Computed values

CaCu2P2 in I4/mmm, r2SCAN structure; HSE06; ρλ along the a axis at constant λ 49.5 ×10⁻¹⁶ Ω m²; resistivity–mean free path product for transport along c, constant-λ approximation 46.6 ×10⁻¹⁶ Ω m²; ρλ (constant λ, from direction-averaged σ) 48.5 ×10⁻¹⁶ Ω m²
cubic Li2PdGa in F-43m; r2SCAN + SOC (remark: not checked against measurements); product of bulk resistivity and electron mean free path, ρ₀λ, for constant mean free path 8.31 ×10⁻¹⁶ Ω m²
LaAuAl3 in I4mm, r2SCAN structure; r2SCAN; ρλ along the a axis at constant λ 22.1 ×10⁻¹⁶ Ω m²; resistivity–mean free path product for transport along c, constant-λ approximation 23.5 ×10⁻¹⁶ Ω m²; ρλ (constant λ, from direction-averaged σ) 22.5 ×10⁻¹⁶ Ω m²
orthorhombic Zr2Ni3Si4 in Cmce, r2SCAN-optimized geometry with lattice parameters a < c < b; r2SCAN + SOC; ρλ along the a axis at constant λ 14.9 ×10⁻¹⁶ Ω m²; b-axis ρ₀λ figure of merit in the constant-mean-free-path approximation 37.5 ×10⁻¹⁶ Ω m²; resistivity–mean free path product for transport along c, constant-λ approximation 19.7 ×10⁻¹⁶ Ω m²; ρλ (constant λ, from direction-averaged σ) 20.8 ×10⁻¹⁶ Ω m²
hexagonal NbRh3 in P6_3/mmc, r2SCAN-optimized geometry; LAK; ρλ along the a axis at constant λ 9.84 ×10⁻¹⁶ Ω m²; resistivity–mean free path product for transport along c, constant-λ approximation 8.06 ×10⁻¹⁶ Ω m²; ρλ (constant λ, from direction-averaged σ) 9.17 ×10⁻¹⁶ Ω m²
hexagonal Re2C in P6_3/mmc, r2SCAN-optimized geometry; r2SCAN; ρλ along the a axis at constant λ 16.1 ×10⁻¹⁶ Ω m²; resistivity–mean free path product for transport along c, constant-λ approximation 6.74 ×10⁻¹⁶ Ω m²; ρλ (constant λ, from direction-averaged σ) 11.0 ×10⁻¹⁶ Ω m²
orthorhombic KGa in Pnma, r²SCAN geometry, b < c < a setting; HSE06 (remark: this method found a gap on its coarse mesh, which may be false); ρλ along the a axis at constant λ 407 ×10⁻¹⁶ Ω m²; b-axis ρ₀λ figure of merit in the constant-mean-free-path approximation 19.0 ×10⁻¹⁶ Ω m²; resistivity–mean free path product for transport along c, constant-λ approximation 330 ×10⁻¹⁶ Ω m²; ρλ (constant λ, from direction-averaged σ) 51.5 ×10⁻¹⁶ Ω m²
C15 CaPt2 in Fd-3m, r2SCAN structure; r2SCAN + SOC; product of bulk resistivity and electron mean free path, ρ₀λ, for constant mean free path 12.6 ×10⁻¹⁶ Ω m²